Calculated properties

Crystal	Case	Functional	Remark	Fermi contact term for ⁶⁹Ga [MHz]	Dipolar hyperfine coupling T(⁶⁹Ga) (A∥ = A_iso + 2T) [MHz]
wurtzite GaN	Al on the Ga site complexed with a vacancy on the Ga sublattice, charge -1, spin 1, about C1 symmetry, nucleus: Ga with 4 N at 1.92 to 1.96 Å, 1.92 Å from the atom with the most spin, the 3rd highest in isotropic coupling's size of 3 such	DD-PBE0 on HSE06 geometries	the isotropic part lacks core polarization	-47.1	0.59
β-Ga₂O₃	As on the O site, charge 0, spin 1/2, on the O site with 3 Ga at a mean 1.91 Å, about Cs symmetry, nucleus: Ga with 3 O at 1.83 to 1.84 Å and 1 As at 2.26 Å, 2.26 Å from the atom with the most spin	HSE06	this charge is never the stable one; the isotropic part lacks core polarization	-57.6	3.76